DFT results

Within rev-vdW-DF2, MgAl2Te4 (space group R-3m) is found to have a theoretical E_g^dir of 0.58 eV.
GeH2Cl2, 200 °C was studied in B3LYP-D3(BJ) saddle energies with OrbMol vibrations in transition-state theory and a hole-coating simulation, where its log10 of the dose required to coat the hole (Pa·s) equals 1.83.
Within VASP (PBE+U), the Ag(100)/MgO/NiO heterostructure at −0.5% strain is found to have a Φ of 3.68 eV, an E_ordering of 48.1 meV and a work of separation (WoS) of 0.348 J m-2.
NaBa2MoO6 (space group R3m) was studied in r2SCAN+U, where its atomic volume equals 14.6 Å³ per atom.
aluminium oxychloride (AlOCl) (space group Pmmn) was studied in r2SCAN+rVV10, where its net magnetization equals 0.00 μB/atom.
the HO-Si(CH2)-O-Si-CCH dimer structure (ε = +2%) was studied in Quantum ESPRESSO (PBE, equivalent core), where its shift of the oxygen 1s core level equals 0.23 eV and its Si(2p) core-electron binding energy shift at the right atom equals 1.45 eV.
An interstitial H atom in ThCr2Si2-type YIr2Si2 was studied in r2SCAN meta-GGA, where its H–host binding energy for a single guest atom equals -0.64 eV, its ΔV_rel(H_i) equals 1.9 Å3 and its change in the cell's net magnetic moment due to a single hydrogen interstitial equals 0.00 μB.
When NaNbO3 (Pbcm) is measured, the density is 4.57 g/cm³ (theoretical (X-ray) density). Within r2SCAN meta-GGA, ilmenite-type sodium niobate is found to have a ρ_calc of 4.25 g cm⁻³, a signed distance to the hull of all other phases (positive above) of -49 meV atom⁻¹ and a cohesive energy of 5.95 eV per atom.